DFT results

rVV10 gives Pb4H8N2S2 (C2/c) an effective mass of electrons of 0.64 m_0.